{"compound": "corundum (Al₂O₃)", "system": "Ge–N defect pair (Ge_Al–N_O), charge +1, spin 1/2, about C1 symmetry, nucleus: Al with 5 O at 1.82 to 1.98 Å and 1 N at 2.05 Å, 2.05 Å from the atom with the most spin", "method": "PBEsol on HSE06 geometries", "remark": "the isotropic part lacks core polarization", "a_iso(²⁷Al) [MHz]": -3.08, "²⁷Al anisotropic hyperfine constant b (A∥ = a + 2b) [MHz]": 2.32}
{"compound": "wurtzite AlN", "space_group": "P63mc", "system": "Zn on Al's site next to a vacancy of Al, charge -1, spin 3/2, about Cs symmetry, nucleus: Al with 4 N at 1.83 to 1.90 Å, 3.86 Å from the atom with the most spin, mean of 2 alike", "method": "PBEsol on HSE06 geometries", "remark": "the isotropic part lacks core polarization", "a_iso(²⁷Al) [MHz]": -6.52, "²⁷Al anisotropic hyperfine constant b (A∥ = a + 2b) [MHz]": 0.35}